Simulation summary

copper niobate (C2/m, no. 12) | r2SCAN meta-GGA (remark: has imaginary modes; without LO-TO splitting) | highest phonon wavenumber at q = 0 (without LO–TO splitting) 867 cm-1